cubic CaAgZnIn (#216)
functional: r2SCAN
avg. Bader vol. (Ca): 13.4 Å³
avg. Bader vol. (Ag): 24.0 Å³
avg. Bader vol. (Zn): 21.1 Å³
avg. Bader vol. (In): 25.0 Å³

cubic CaCu3Co4O12 (#204)
functional: r2SCAN+U
avg. Bader vol. (Ca): 10.2 Å³
avg. Bader vol. (Cu): 8.2 Å³
avg. Bader vol. (Co): 6.9 Å³
avg. Bader vol. (O): 9.6 Å³

cubic K3SeF (#221)
functional: r2SCAN+rVV10
avg. Bader vol. (K): 20.8 Å³
avg. Bader vol. (Se): 51.8 Å³
avg. Bader vol. (F): 15.0 Å³

monoclinic Li3SmDy2Se6 (#12)
functional: r2SCAN
avg. Bader vol. (Li): 4.1 Å³
avg. Bader vol. (Sm): 18.1 Å³
avg. Bader vol. (Dy): 16.2 Å³
avg. Bader vol. (Se): 36.4 Å³

orthorhombic LaB2C (#55)
functional: r2SCAN
avg. Bader vol. (La): 19.8 Å³
avg. Bader vol. (B): 7.6 Å³
avg. Bader vol. (C): 14.3 Å³

orthorhombic HfZr2Ir2In3 (#38)
functional: r2SCAN
avg. Bader vol. (Hf): 14.2 Å³
avg. Bader vol. (Zr): 14.2 Å³
avg. Bader vol. (Ir): 24.3 Å³
avg. Bader vol. (In): 23.0 Å³

tetragonal Ti5Mn4Pt (#123)
functional: r2SCAN
avg. Bader vol. (Ti): 10.1 Å³
avg. Bader vol. (Mn): 16.8 Å³
avg. Bader vol. (Pt): 21.3 Å³

tetragonal HfTi2AuN (#123)
functional: r2SCAN
avg. Bader vol. (Hf): 13.2 Å³
avg. Bader vol. (Ti): 10.7 Å³
avg. Bader vol. (Au): 28.9 Å³
avg. Bader vol. (N): 11.5 Å³

bulk Janus 3R-molybdenum sulfide selenide
functional: r2SCAN+rVV10
avg. Bader vol. (Mo): 13.1 Å³
avg. Bader vol. (Se): 23.1 Å³
avg. Bader vol. (S): 21.6 Å³

monoclinic NiV3O8 (#5)
functional: r2SCAN+U
avg. Bader vol. (Ni): 12.1 Å³
avg. Bader vol. (V): 8.1 Å³
avg. Bader vol. (O): 19.2 Å³

MgCN2 (Pnma)
functional: r2SCAN
avg. Bader vol. (Mg): 5.0 Å³
avg. Bader vol. (C): 5.5 Å³
avg. Bader vol. (N): 15.9 Å³

C13H5F5O2 (P21)
functional: r2SCAN+rVV10
avg. Bader vol. (C): 9.1 Å³
avg. Bader vol. (H): 6.1 Å³
avg. Bader vol. (O): 16.5 Å³
avg. Bader vol. (F): 14.9 Å³

CaThH4 (P4/mmm)
functional: r2SCAN
avg. Bader vol. (Ca): 13.6 Å³
avg. Bader vol. (Th): 26.2 Å³
avg. Bader vol. (H): 10.0 Å³

hexagonal Gd2Co2I (#187)
functional: r2SCAN
avg. Bader vol. (Gd): 20.1 Å³
avg. Bader vol. (Co): 19.4 Å³
avg. Bader vol. (I): 40.4 Å³

cubic WMn5 (#216)
functional: r2SCAN
avg. Bader vol. (W): 17.9 Å³
avg. Bader vol. (Mn): 11.8 Å³

tetragonal FeRh5Ga4 (#123)
functional: r2SCAN
avg. Bader vol. (Fe): 10.2 Å³
avg. Bader vol. (Rh): 16.3 Å³
avg. Bader vol. (Ga): 10.8 Å³

cubic AgSe2 (#205)
functional: r2SCAN
avg. Bader vol. (Ag): 18.6 Å³
avg. Bader vol. (Se): 25.3 Å³

tetragonal FrLiS (#129)
functional: r2SCAN+rVV10
avg. Bader vol. (Fr): 39.7 Å³
avg. Bader vol. (Li): 3.7 Å³
avg. Bader vol. (S): 37.0 Å³

monoclinic La3Mg2Ga4 (#12)
functional: r2SCAN
avg. Bader vol. (La): 25.8 Å³
avg. Bader vol. (Mg): 8.6 Å³
avg. Bader vol. (Ga): 33.2 Å³

orthorhombic Ca2PdO3 (#71)
functional: r2SCAN
avg. Bader vol. (Ca): 11.7 Å³
avg. Bader vol. (Pd): 15.3 Å³
avg. Bader vol. (O): 13.3 Å³

orthorhombic VIr6Al5 (#71)
functional: r2SCAN
avg. Bader vol. (V): 8.9 Å³
avg. Bader vol. (Ir): 22.1 Å³
avg. Bader vol. (Al): 4.2 Å³

spinel manganese gallate
functional: r2SCAN+U
avg. Bader vol. (Mn): 11.9 Å³
avg. Bader vol. (Ga): 7.1 Å³
avg. Bader vol. (O): 12.4 Å³

tetragonal LaNiGe (#109)
functional: r2SCAN
avg. Bader vol. (La): 22.2 Å³
avg. Bader vol. (Ni): 18.1 Å³
avg. Bader vol. (Ge): 23.0 Å³

triclinic C20H10F2N2O2 (#2)
functional: r2SCAN+rVV10
avg. Bader vol. (C): 10.0 Å³
avg. Bader vol. (H): 6.0 Å³
avg. Bader vol. (O): 14.1 Å³
avg. Bader vol. (N): 22.3 Å³
avg. Bader vol. (F): 15.2 Å³